| crystal | symmetry | system | theory | max. long-lived d moment (PM state) [μ_B] | largest instantaneous d-shell moment m_inst [μ_B] | mass enhancement factor |
|---|---|---|---|---|---|---|
| MgZrCoIn | P4₂/mmc | - | PBEsol+DMFT | 0.350 | 1.519 | 1.360 |
| Ru₄FeAl₃ | P4/mmm | -1.5% uniaxial strain along [001] | PBEsol+DMFT | 2.298 | 2.617 | 1.628 |